First-principles data

compound & space group & system & functional & remark & Fermi contact term for ⁶⁹Ga [MHz] & Ga-69 dipolar hyperfine constant A$_{dip}$ (A∥ = A$_{iso}$ + 2A_dip) [MHz] \\
\hline
wurtzite GaN & P63mc & Cd on Ga's site next to In on Ga's site, charge 0, spin 1/2, about Cs symmetry, nucleus: Ga with 4 N at 1.89 to 1.95 Å, 3.91 Å from the atom with the most spin, mean of 2 alike & PBEsol on HSE06 geometries & the isotropic part lacks core polarization & -24.5 & -1.05 \\